According to DFT (r2SCAN), trigonal HgMgSe2 (P3m1) (-2.25% uniaxial strain along [1-100]) has a strain energy per atom of 1.860 meV per atom and a stress along the uniaxial loading direction (positive for tension) of -0.920 GPa.